Ca₄Bi₂O₉ in P3̄c1, no. 165 was studied in r2SCAN meta-GGA, where its mean Bader charge (Ca) equals 1.60 e, its mean Bader charge (Bi) equals 2.52 e and its mean Bader charge (O) equals -1.27 e.
EuBi2 in I41/amd was studied in r2SCAN+rVV10, where its mean Bader charge (Eu) equals 1.26 e and its mean Bader charge (Bi) equals -0.63 e.